Relaxed structures from a DFT study of O on C's site at the intrinsic stacking fault on (111) in SiC (F-43m)

They can include metastable forms, forms that only their symmetry keeps from distorting, and reference structures, such as a clean host or a free molecule. Many lattices were held, and may come from another functional. Learned potentials proposed many of the starting structures, and made any amorphous part.

A periodic cell with the fault and a point defect at one site (131 C, 1 O and 132 Si atoms), relaxed in r2SCAN:
264
Lattice="9.2362 -5.3325 0 0 10.6651 0 0 0 27.6685" pbc="T T T"
C 4.621 -2.669 1.878
C 7.702 -2.669 1.879
C 0.004 -0.003 1.877
C 3.082 -0.003 1.877
C 6.161 -0.002 1.878
C 1.544 2.663 1.877
C 4.622 2.664 1.876
C 7.7 2.664 1.877
C 0.003 5.33 1.877
C 3.082 5.33 1.878
C 6.161 5.331 1.877
C 1.543 7.995 1.876
Si 6.161 -3.557 2.504
Si 1.542 -0.891 2.503
Si 4.621 -0.891 2.503
Si 7.7 -0.891 2.504
Si 0.004 1.775 2.504
Si 3.082 1.775 2.503
Si 6.161 1.775 2.503
Si 1.542 4.441 2.502
Si 4.622 4.442 2.503
Si 7.7 4.442 2.502
Si 0.002 7.108 2.503
Si 3.082 7.108 2.504
C 6.158 -3.556 4.392
C 1.54 -0.89 4.392
C 4.618 -0.89 4.392
C 7.697 -0.889 4.392
C 0.001 1.777 4.392
C 3.079 1.776 4.391
C 6.158 1.777 4.392
C 1.54 4.443 4.392
C 4.619 4.443 4.392
C 7.697 4.443 4.392
C 0.001 7.109 4.392
C 3.079 7.109 4.392
Si 7.697 -4.444 5.017
Si 3.079 -1.778 5.017
Si 6.158 -1.778 5.017
Si 1.54 0.888 5.017
Si 4.618 0.888 5.017
Si 7.697 0.888 5.017
Si 0 3.554 5.017
Si 3.079 3.554 5.017
Si 6.158 3.555 5.017
Si 1.539 6.221 5.017
Si 4.618 6.221 5.017
Si 0 8.887 5.017
C 7.695 -4.443 6.906
C 3.076 -1.777 6.906
C 6.155 -1.776 6.906
C 9.234 -1.777 6.906
C 1.537 0.89 6.906
C 4.616 0.889 6.906
C 7.695 0.889 6.907
C 3.077 3.556 6.906
C 6.155 3.556 6.906
C 9.234 3.556 6.906
C 1.537 6.222 6.906
C 4.616 6.222 6.907
Si 9.233 -5.332 7.531
Si 4.615 -2.665 7.532
Si 7.694 -2.665 7.531
Si 3.076 0.001 7.532
Si 6.155 0.001 7.532
Si 9.234 0.001 7.532
Si 1.537 2.668 7.531
Si 4.615 2.667 7.531
Si 7.694 2.667 7.532
Si 3.076 5.333 7.532
Si 6.155 5.333 7.532
Si 1.537 8 7.531
C 9.231 -5.33 9.421
C 4.613 -2.664 9.421
C 7.692 -2.664 9.42
C 3.074 0.002 9.421
C 6.152 0.002 9.421
C 9.232 0.003 9.421
C 1.535 2.669 9.421
C 4.613 2.668 9.421
C 7.692 2.668 9.421
C 3.074 5.335 9.421
C 6.153 5.334 9.421
C 1.535 8.002 9.421
Si 6.152 -3.553 10.045
Si 9.231 -3.552 10.045
Si 1.534 -0.886 10.045
Si 4.612 -0.886 10.047
Si 7.692 -0.886 10.045
Si 3.073 1.78 10.046
Si 6.152 1.779 10.046
Si 9.231 1.781 10.046
Si 1.535 4.446 10.046
Si 4.612 4.445 10.046
Si 7.692 4.446 10.046
Si 3.073 7.113 10.046
C 6.15 -3.551 11.933
C 9.228 -3.551 11.933
C 1.532 -0.884 11.935
C 4.61 -0.884 11.937
C 7.689 -0.885 11.933
C 3.071 1.781 11.935
C 6.149 1.781 11.935
C 9.229 1.783 11.935
C 1.533 4.448 11.935
C 4.61 4.447 11.935
C 7.689 4.447 11.935
C 3.071 7.115 11.935
Si 3.07 -1.772 12.567
Si 6.149 -1.773 12.564
Si 9.228 -1.772 12.562
Si 1.531 0.893 12.561
Si 4.609 0.893 12.567
Si 7.689 0.894 12.563
Si 3.071 3.558 12.567
Si 6.149 3.558 12.565
Si 9.23 3.56 12.566
Si 1.531 6.226 12.565
Si 4.609 6.225 12.563
Si 7.688 6.225 12.562
C 3.066 -1.77 14.465
C 6.146 -1.772 14.457
C 9.225 -1.77 14.455
C 1.526 0.896 14.457
C 4.605 0.895 14.465
C 7.687 0.896 14.454
C 3.067 3.557 14.464
C 6.147 3.56 14.457
C 9.228 3.563 14.464
C 1.529 6.227 14.457
C 4.606 6.225 14.454
C 7.684 6.227 14.455
Si 9.218 -3.545 15.076
Si 1.528 -0.877 15.091
Si 4.609 -0.884 15.093
Si 7.685 -0.88 15.085
Si 3.062 1.78 15.091
Si 6.149 1.784 15.088
Si 9.226 1.783 15.088
Si 4.608 4.449 15.089
Si 7.685 4.449 15.088
Si 1.528 4.451 15.088
Si 3.069 7.113 15.088
Si 6.143 7.115 15.085
C 9.212 -3.541 16.973
C 1.526 -0.863 17.007
C 4.607 -0.883 16.985
C 7.684 -0.877 16.974
C 3.05 1.775 17.007
C 6.147 1.783 16.977
C 9.228 1.787 16.98
C 4.606 4.446 16.98
C 7.684 4.45 16.98
C 1.528 4.451 16.98
C 3.068 7.116 16.976
C 6.14 7.114 16.974
Si 6.153 -1.776 17.607
Si 9.217 -1.76 17.6
Si 1.498 0.912 17.55
Si 4.613 0.895 17.609
Si 7.688 0.896 17.612
Si 3.069 3.563 17.605
Si 6.144 3.556 17.61
Si 9.223 3.56 17.605
Si 1.532 6.232 17.61
Si 4.606 6.225 17.612
Si 7.672 6.228 17.6
Si 3.07 8.888 17.608
O 1.304 1.024 19.384
C 7.684 -4.436 19.483
C 6.168 -1.783 19.481
C 9.222 -1.771 19.483
C 4.656 0.919 19.473
C 7.708 0.895 19.494
C 3.063 3.528 19.486
C 6.158 3.555 19.491
C 1.539 6.221 19.491
C 4.618 6.208 19.494
C 3.071 8.837 19.471
C 0.015 8.916 19.486
Si 4.632 -2.659 20.138
Si 7.687 -2.662 20.118
Si 6.158 -0.015 20.138
Si 1.51 2.744 20.128
Si 4.62 2.668 20.119
Si 7.696 2.673 20.126
Si 0.003 5.343 20.125
Si 3.073 5.329 20.126
Si 6.15 5.325 20.125
Si 9.158 5.321 20.127
Si 1.538 7.996 20.119
Si 3.49 -0.239 20.293
C 7.699 -2.668 22.004
C 0.021 0.011 21.976
C 6.18 0.005 22.018
C 1.54 2.643 21.977
C 4.62 2.661 22.003
C 7.706 2.666 22.003
C 0.008 5.328 22.004
C 3.083 5.324 22.003
C 6.166 5.328 22.004
C 1.546 8 22.003
C 4.625 7.977 22.018
C 3.08 0 22.062
Si 1.545 -0.888 22.639
Si 4.642 -0.902 22.622
Si 7.706 -0.886 22.642
Si 0.003 1.776 22.634
Si 3.081 1.773 22.639
Si 6.169 1.774 22.638
Si 1.545 4.44 22.62
Si 4.625 4.442 22.635
Si 7.703 4.44 22.62
Si 0.005 7.106 22.635
Si 3.088 7.1 22.639
Si 6.16 7.1 22.642
C 6.168 -3.56 24.523
C 4.634 -0.898 24.524
C 7.706 -0.895 24.523
C 0.009 1.772 24.513
C 3.086 1.776 24.518
C 6.164 1.776 24.519
C 1.547 4.433 24.509
C 4.625 4.441 24.517
C 7.71 4.443 24.509
C 0.006 7.105 24.517
C 3.082 7.105 24.52
C 1.544 9.77 24.518
Si 7.705 -4.446 25.146
Si 3.088 -1.783 25.144
Si 1.548 0.883 25.139
Si 4.627 0.882 25.144
Si 7.702 0.884 25.143
Si 0.006 3.549 25.146
Si 3.089 3.55 25.146
Si 6.164 3.552 25.143
Si 1.545 6.216 25.143
Si 4.625 6.219 25.143
Si 0.009 8.881 25.146
Si 6.168 -1.784 25.153
C 7.704 -4.448 27.031
C 3.084 -1.781 27.031
C 6.166 -1.783 27.037
C 1.545 0.885 27.029
C 4.623 0.885 27.031
C 7.702 0.885 27.032
C 0.007 3.55 27.032
C 3.084 3.552 27.031
C 6.165 3.554 27.03
C 1.544 6.215 27.03
C 4.623 6.218 27.032
C 0.005 8.883 27.031
Si 4.624 -2.668 27.659
Si 7.703 -2.67 27.659
Si 0.006 -0.004 27.658
Si 3.085 -0.004 27.657
Si 6.162 -0.004 27.659
Si 1.546 2.662 27.658
Si 4.624 2.663 27.655
Si 7.702 2.664 27.658
Si 0.005 5.328 27.658
Si 3.083 5.329 27.658
Si 6.164 5.33 27.658
Si 1.545 7.995 27.655

A periodic cell with the fault and a point defect at one site (131 C, 1 O and 132 Si atoms), relaxed in r2SCAN:
264
Lattice="9.2362 -5.3325 0 0 10.6651 0 0 0 27.6685" pbc="T T T"
Si 3.159 -0.016 -0.001
Si 1.565 2.746 -0.001
Si 7.682 2.664 0.003
Si 6.147 5.322 0.003
Si 8.891 5.134 0.136
C 7.693 -2.671 1.873
C 3.057 0.011 1.85
C 6.15 -0.003 1.875
C 9.231 -0.007 1.875
C 1.537 2.643 1.85
C 4.614 2.665 1.875
C 7.689 2.651 1.884
C 3.071 5.329 1.875
C 6.14 5.335 1.884
C 9.229 5.329 1.923
C 1.532 8 1.873
C 4.609 7.999 1.875
Si 9.231 -3.559 2.509
Si 4.611 -0.892 2.491
Si 7.69 -0.89 2.505
Si 3.075 1.777 2.506
Si 6.153 1.769 2.511
Si 9.228 1.77 2.508
Si 1.533 4.441 2.491
Si 4.608 4.446 2.511
Si 7.671 4.43 2.505
Si 3.074 7.106 2.505
Si 6.146 7.108 2.508
Si 1.533 9.775 2.509
C 9.229 -3.556 4.388
C 4.605 -0.889 4.381
C 7.689 -0.891 4.388
C 3.071 1.774 4.385
C 6.148 1.774 4.393
C 9.232 1.774 4.39
C 1.532 4.434 4.381
C 4.609 4.439 4.393
C 7.682 4.436 4.397
C 3.072 7.106 4.388
C 6.151 7.11 4.39
C 1.534 9.772 4.388
Si 6.15 -1.779 5.015
Si 9.227 -1.781 5.017
Si 1.531 0.885 5.011
Si 4.611 0.887 5.017
Si 7.69 0.887 5.015
Si 6.146 3.55 5.025
Si 3.072 3.551 5.017
Si 9.228 3.55 5.017
Si 1.533 6.218 5.015
Si 4.612 6.218 5.015
Si 7.688 6.218 5.017
Si 3.07 8.883 5.017
C 6.15 -1.778 6.901
C 9.231 -1.779 6.903
C 1.534 0.887 6.901
C 4.611 0.886 6.903
C 7.692 0.887 6.903
C 3.072 3.552 6.903
C 6.15 3.552 6.909
C 9.231 3.553 6.903
C 1.535 6.217 6.901
C 4.613 6.219 6.903
C 7.691 6.22 6.903
C 3.074 8.886 6.903
Si 7.691 -2.668 7.528
Si 3.073 -0.002 7.53
Si 6.152 -0.001 7.53
Si 9.231 -0.002 7.53
Si 1.534 2.664 7.53
Si 4.611 2.664 7.532
Si 7.691 2.665 7.531
Si 3.074 5.33 7.53
Si 6.153 5.33 7.531
Si 9.23 5.33 7.53
Si 1.534 7.996 7.528
Si 4.613 7.997 7.53
C 7.693 -2.666 9.417
C 3.075 -0.001 9.417
C 6.154 0 9.417
C 9.233 0 9.417
C 1.536 2.666 9.417
C 4.613 2.665 9.419
C 7.694 2.666 9.418
C 3.075 5.332 9.417
C 6.154 5.332 9.418
C 9.233 5.332 9.417
C 1.536 7.998 9.417
C 4.615 7.998 9.418
Si 9.233 -3.555 10.044
Si 4.615 -0.889 10.043
Si 7.694 -0.889 10.044
Si 3.075 1.777 10.045
Si 6.154 1.777 10.044
Si 9.233 1.777 10.044
Si 1.536 4.443 10.043
Si 4.615 4.443 10.044
Si 7.694 4.444 10.044
Si 3.076 7.11 10.044
Si 6.154 7.11 10.044
Si 1.536 9.776 10.043
C 6.156 -3.554 11.931
C 9.234 -3.554 11.931
C 1.538 -0.888 11.931
C 4.617 -0.888 11.931
C 7.695 -0.888 11.931
C 3.077 1.778 11.932
C 6.156 1.778 11.931
C 9.235 1.779 11.931
C 1.538 4.445 11.931
C 4.616 4.445 11.931
C 7.695 4.445 11.931
C 3.077 7.111 11.931
Si 7.696 -4.443 12.563
Si 3.077 -1.776 12.562
Si 6.156 -1.776 12.563
Si 9.235 -1.776 12.563
Si 1.538 0.89 12.562
Si 4.617 0.89 12.563
Si 7.696 0.89 12.562
Si 3.077 3.556 12.563
Si 6.156 3.556 12.563
Si 9.235 3.556 12.563
Si 1.538 6.223 12.563
Si 4.617 6.223 12.562
C 7.697 -4.441 14.455
C 3.079 -1.775 14.455
C 6.158 -1.775 14.455
C 1.54 0.891 14.455
C 4.618 0.891 14.455
C 7.697 0.891 14.455
C 0.001 3.558 14.455
C 3.079 3.557 14.455
C 6.158 3.557 14.455
C 1.54 6.224 14.455
C 4.619 6.224 14.455
C 0.001 8.89 14.455
Si 6.158 -3.552 15.085
Si 1.54 -0.886 15.085
Si 4.619 -0.886 15.086
Si 7.698 -0.886 15.085
Si 0.001 1.78 15.085
Si 3.079 1.78 15.085
Si 6.158 1.78 15.085
Si 1.54 4.447 15.086
Si 4.619 4.446 15.085
Si 7.698 4.447 15.085
Si 0.001 7.113 15.085
Si 3.08 7.113 15.085
C 6.161 -3.551 16.978
C 1.543 -0.885 16.978
C 4.622 -0.885 16.979
C 7.7 -0.885 16.978
C 0.003 1.782 16.978
C 3.082 1.781 16.978
C 6.16 1.781 16.977
C 1.542 4.448 16.979
C 4.621 4.448 16.977
C 7.7 4.448 16.978
C 0.003 7.115 16.978
C 3.082 7.114 16.978
Si 7.701 -4.439 17.604
Si 3.082 -1.774 17.604
Si 6.162 -1.774 17.604
Si 1.543 0.893 17.604
Si 4.622 0.893 17.603
Si 7.7 0.893 17.603
Si 0.003 3.559 17.604
Si 3.082 3.559 17.603
Si 6.161 3.559 17.602
Si 1.542 6.227 17.604
Si 4.621 6.225 17.603
Si 0.004 8.892 17.604
C 7.703 -4.438 19.491
C 3.084 -1.772 19.491
C 6.165 -1.774 19.492
C 1.545 0.894 19.492
C 4.624 0.894 19.491
C 7.702 0.894 19.49
C 0.005 3.56 19.491
C 3.084 3.561 19.49
C 6.163 3.561 19.488
C 1.544 6.229 19.492
C 4.624 6.226 19.49
C 0.006 8.894 19.491
Si 4.624 -2.661 20.117
Si 7.705 -2.662 20.12
Si 0.005 0.005 20.118
Si 3.085 0.005 20.117
Si 6.164 0.004 20.117
Si 1.545 2.673 20.116
Si 4.625 2.672 20.114
Si 7.703 2.673 20.116
Si 0.006 5.338 20.118
Si 3.084 5.339 20.117
Si 6.164 5.338 20.116
Si 1.545 8.007 20.12
C 4.626 -2.66 22.004
C 7.709 -2.663 22.013
C 0.007 0.006 22.008
C 3.088 0.007 22.006
C 6.166 0.004 22.004
C 1.548 2.674 22.006
C 4.629 2.674 22.002
C 7.705 2.673 22.003
C 0.008 5.339 22.005
C 3.085 5.34 22.004
C 6.166 5.338 22.003
C 1.546 8.011 22.013
Si 6.163 -3.551 22.632
Si 1.547 -0.872 22.635
Si 4.628 -0.884 22.63
Si 7.706 -0.882 22.632
Si 0.017 1.778 22.635
Si 3.09 1.786 22.62
Si 6.169 1.782 22.628
Si 7.703 4.449 22.631
Si 1.547 4.453 22.63
Si 4.626 4.454 22.628
Si 0.005 7.116 22.632
Si 3.088 7.117 22.632
C 6.165 -3.55 24.516
C 1.548 -0.865 24.545
C 4.627 -0.883 24.519
C 7.707 -0.886 24.519
C 0.023 1.776 24.545
C 3.102 1.792 24.513
C 6.17 1.783 24.514
C 1.547 4.451 24.519
C 4.628 4.455 24.514
C 7.706 4.45 24.521
C 0.007 7.117 24.516
C 3.085 7.12 24.519
Si 7.699 -4.436 25.145
Si 3.086 -1.774 25.144
Si 6.17 -1.777 25.147
Si 1.577 0.912 25.072
Si 4.639 0.896 25.138
Si 7.705 0.892 25.145
Si 0.005 3.562 25.144
Si 3.094 3.572 25.138
Si 6.16 3.558 25.144
Si 1.545 6.234 25.147
Si 4.624 6.229 25.145
Si 0.007 8.888 25.145
O 1.76 1.017 26.936
C 7.662 -4.424 27.017
C 3.063 -1.751 27.027
C 6.156 -1.777 27.031
C 4.63 0.898 27.024
C 7.699 0.875 27.032
C 0.014 3.53 27.027
C 9.235 3.517 27.017
C 3.091 3.562 27.024
C 6.151 3.552 27.023
C 1.539 6.222 27.031
C 4.606 6.231 27.032
Si 4.616 -2.656 27.665
Si 7.693 -2.664 27.655
Si 6.163 -0.008 27.662
Si 4.626 2.672 27.657
Si 0.007 5.328 27.665
Si 3.074 5.343 27.662
Si 1.539 7.996 27.655

A periodic cell with the fault and a point defect at one site (131 C, 1 O and 132 Si atoms), relaxed in r2SCAN:
264
Lattice="9.2362 -5.3325 0 0 10.6651 0 0 0 27.6685" pbc="T T T"
Si 4.617 -2.657 -0.001
Si 6.149 -0.003 -0.001
Si 7.696 2.676 -0.001
Si 0.006 5.33 -0.001
Si 3.07 5.329 -0.001
Si 6.164 5.329 -0.001
Si 3.143 -0.039 0.05
Si 1.536 2.745 0.05
Si 9.173 5.298 0.052
C 4.615 -2.665 1.881
C 7.697 -2.666 1.88
C 0.002 0.003 1.897
C 3.074 0.003 1.896
C 6.155 0.002 1.881
C 9.234 0 1.881
C 1.538 2.664 1.896
C 4.616 2.667 1.88
C 7.697 2.668 1.881
C 3.078 5.332 1.881
C 6.158 5.335 1.881
C 1.538 8.001 1.88
Si 9.233 -3.553 2.525
Si 4.623 -0.891 2.512
Si 7.695 -0.885 2.512
Si 3.079 1.78 2.525
Si 6.159 1.778 2.511
Si 9.233 1.777 2.511
Si 4.618 4.447 2.511
Si 7.689 4.441 2.513
Si 1.538 4.452 2.512
Si 3.079 7.109 2.512
Si 6.154 7.11 2.511
Si 1.538 9.775 2.525
C 6.156 -3.554 4.395
C 9.233 -3.553 4.401
C 4.617 -0.888 4.397
C 7.695 -0.888 4.395
C 3.079 1.779 4.401
C 6.156 1.779 4.395
C 9.235 1.778 4.395
C 1.538 4.445 4.397
C 4.617 4.444 4.395
C 7.695 4.444 4.398
C 3.077 7.111 4.395
C 1.538 9.776 4.401
Si 7.693 -4.442 5.026
Si 6.158 -1.778 5.025
Si 9.233 -1.775 5.026
Si 1.538 0.89 5.023
Si 4.619 0.89 5.026
Si 7.695 0.889 5.021
Si 3.079 3.558 5.026
Si 6.154 3.555 5.025
Si 9.235 3.554 5.026
Si 1.538 6.224 5.025
Si 4.617 6.222 5.021
Si 3.078 8.886 5.026
C 7.695 -4.444 6.91
C 3.078 -1.777 6.91
C 6.157 -1.777 6.909
C 9.235 -1.776 6.91
C 1.538 0.889 6.909
C 4.617 0.889 6.909
C 7.695 0.889 6.908
C 3.077 3.556 6.909
C 6.156 3.555 6.909
C 9.234 3.555 6.91
C 1.538 6.222 6.909
C 4.617 6.222 6.908
Si 9.234 -5.332 7.536
Si 4.617 -2.666 7.536
Si 7.696 -2.666 7.536
Si 3.078 0 7.537
Si 6.156 0 7.536
Si 9.235 0.001 7.536
Si 1.538 2.668 7.536
Si 4.617 2.667 7.536
Si 7.695 2.667 7.536
Si 3.077 5.334 7.536
Si 6.156 5.333 7.536
Si 1.538 8 7.536
C 9.235 -5.332 9.421
C 4.617 -2.666 9.421
C 7.696 -2.666 9.421
C 3.078 0.001 9.422
C 6.157 0.001 9.421
C 9.235 0.001 9.421
C 1.538 2.667 9.421
C 4.617 2.667 9.421
C 7.696 2.667 9.421
C 3.078 5.333 9.421
C 6.156 5.333 9.421
C 1.538 8 9.421
Si 6.156 -3.555 10.048
Si 9.235 -3.554 10.048
Si 1.538 -0.888 10.048
Si 4.617 -0.888 10.048
Si 7.696 -0.888 10.048
Si 3.077 1.778 10.048
Si 6.156 1.778 10.048
Si 9.235 1.778 10.048
Si 1.538 4.445 10.047
Si 4.617 4.445 10.048
Si 7.696 4.444 10.047
Si 3.078 7.111 10.048
C 6.157 -3.554 11.933
C 9.235 -3.554 11.933
C 1.538 -0.888 11.933
C 4.617 -0.888 11.933
C 7.696 -0.888 11.933
C 3.077 1.778 11.933
C 6.156 1.778 11.933
C 9.235 1.778 11.933
C 1.538 4.445 11.933
C 4.617 4.445 11.933
C 7.696 4.444 11.933
C 3.078 7.111 11.933
Si 7.696 -4.443 12.564
Si 3.078 -1.777 12.564
Si 6.156 -1.777 12.565
Si 9.235 -1.777 12.564
Si 1.538 0.889 12.564
Si 4.617 0.89 12.565
Si 7.696 0.89 12.564
Si 3.078 3.556 12.564
Si 6.156 3.556 12.564
Si 9.235 3.556 12.564
Si 1.538 6.222 12.564
Si 4.617 6.222 12.564
C 7.695 -4.443 14.455
C 3.077 -1.777 14.455
C 6.156 -1.777 14.455
C 9.235 -1.777 14.455
C 1.538 0.89 14.455
C 4.617 0.89 14.455
C 7.696 0.89 14.455
C 3.078 3.556 14.455
C 6.156 3.556 14.455
C 9.235 3.556 14.455
C 1.538 6.222 14.455
C 4.617 6.222 14.454
Si 6.156 -3.554 15.085
Si 9.235 -3.554 15.085
Si 1.538 -0.888 15.085
Si 4.617 -0.888 15.085
Si 7.696 -0.888 15.085
Si 3.078 1.778 15.085
Si 6.157 1.778 15.085
Si 9.235 1.778 15.085
Si 1.538 4.444 15.085
Si 4.617 4.445 15.085
Si 7.696 4.445 15.085
Si 3.078 7.111 15.085
C 6.156 -3.554 16.976
C 9.235 -3.554 16.976
C 1.538 -0.888 16.976
C 4.616 -0.887 16.975
C 7.695 -0.887 16.976
C 3.078 1.778 16.976
C 6.157 1.779 16.976
C 9.235 1.778 16.976
C 1.538 4.444 16.975
C 4.617 4.445 16.976
C 7.696 4.445 16.975
C 3.078 7.11 16.976
Si 7.695 -4.442 17.601
Si 3.077 -1.777 17.601
Si 6.155 -1.776 17.601
Si 9.234 -1.776 17.601
Si 1.538 0.89 17.601
Si 4.617 0.89 17.601
Si 7.696 0.89 17.603
Si 3.078 3.556 17.601
Si 6.157 3.557 17.601
Si 9.235 3.555 17.601
Si 1.538 6.221 17.601
Si 4.617 6.222 17.603
C 7.694 -4.442 19.486
C 6.154 -1.775 19.486
C 9.233 -1.776 19.486
C 1.538 0.89 19.487
C 4.618 0.891 19.486
C 7.696 0.89 19.49
C 3.079 3.556 19.486
C 6.158 3.557 19.486
C 1.538 6.22 19.486
C 4.617 6.222 19.489
C -0.001 8.887 19.486
C 3.077 8.887 19.486
Si 4.616 -2.664 20.116
Si 7.693 -2.664 20.11
Si 3.081 -0.001 20.109
Si 6.155 0.001 20.116
Si 1.538 2.671 20.109
Si 4.62 2.669 20.11
Si 7.696 2.668 20.116
Si -0.001 5.333 20.116
Si 3.077 5.333 20.116
Si 6.157 5.334 20.116
Si 9.232 5.332 20.109
Si 1.538 7.996 20.11
C 4.617 -2.665 22.004
C 7.692 -2.662 21.997
C 3.083 -0.002 21.995
C 6.157 0.001 22.004
C 9.235 0.001 22.004
C 1.538 2.673 21.995
C 4.621 2.67 21.996
C 7.696 2.667 22.004
C 3.078 5.334 22.004
C 6.156 5.333 22.004
C 9.23 5.331 21.995
C 1.539 7.995 21.997
Si 1.538 -0.886 22.607
Si 4.619 -0.889 22.626
Si 7.696 -0.885 22.629
Si 0 1.778 22.607
Si 3.077 1.778 22.606
Si 6.158 1.777 22.629
Si 9.233 1.778 22.629
Si 1.538 4.447 22.626
Si 4.616 4.447 22.629
Si 7.693 4.444 22.626
Si 3.08 7.11 22.629
Si 6.155 7.11 22.629
C 6.157 -3.555 24.52
C 9.213 -3.542 24.503
C 4.615 -0.887 24.521
C 7.696 -0.887 24.52
C 3.101 1.792 24.503
C 6.156 1.778 24.52
C 9.235 1.779 24.52
C 1.538 4.442 24.52
C 4.616 4.445 24.52
C 7.698 4.446 24.52
C 3.078 7.111 24.52
C 1.538 9.753 24.503
Si 1.54 0.891 24.825
Si 7.692 -4.44 25.144
Si 6.162 -1.779 25.146
Si 9.23 -1.775 25.145
Si 4.62 0.892 25.144
Si 7.696 0.89 25.142
Si 3.081 3.558 25.144
Si 6.152 3.554 25.145
Si 1.538 6.228 25.146
Si 4.617 6.222 25.142
Si -0.001 8.884 25.144
Si 3.077 8.884 25.145
C 7.722 -4.44 27.033
C 3.062 -1.759 27.033
C 6.157 -1.776 27.032
C 4.592 0.894 27.032
C 7.696 0.89 27.034
C 0.007 3.534 27.033
C 3.069 3.532 27.032
C 6.156 3.556 27.032
C 1.538 6.223 27.032
C 4.617 6.222 27.034
C 0.014 8.91 27.033
O 1.533 0.888 27.264
Si 7.693 -2.664 27.66
Si 4.619 2.669 27.66
Si 1.538 7.997 27.66
